At the M06-SX level, Al4C2SSe in I-4, #82 shows an electron effective mass of 0.30 m_e. At the r2SCAN+D3(BJ) level, C4Br4S3 in P-1 (-0.75% biaxial strain in the (010) plane) shows an electron effective mass of 1.43 m_e. According to SCAN, chalcopyrite AgGaS2 has an electron effective mass of 0.17 m_e. According to DFT (PBEsol), wolframite InTaO4 in P2/c (+2% biaxial strain in the (010) plane, other dimensions held) has an electron effective mass of 1.01 m_e. At the DFT (r2SCAN) level, O9Si4Sn in C2, #5 (under 3 GPa pressure) (remark: doubtful) shows an electron effective mass of 1.42 m_e. At the mTASK level, LuF3 in Pmmn (on the lattice of LaF3) shows an electron effective mass of 3.05 m_e. At the r2SCAN+D4 level, demicheleite-(Br) (BiBrS) in Pnma, #62 shows an electron effective mass of 0.43 m_e. According to DFT (PBEsol), KRb2Ag3O6 in C2/m has an electron effective mass of 0.70 m_e.